Computed values

When Fe2OsAs6 in Pnnm is calculated with DFT (r2SCAN), the computed E_g is 0.5 eV.
We ran DFT (r2SCAN) on tetragonal La2RuOsSi2 in P-4m2, tetragonal and found that its computed E_g is 0.0 eV.
We ran r²SCAN+rVV10 on trigonal MgAsBr2 in P-3m1, trigonal and found that its computed E_g is 1.4 eV.
When trigonal BaHgO2 in P-31m, trigonal is calculated with r²SCANh, the computed E_g is 3.3 eV.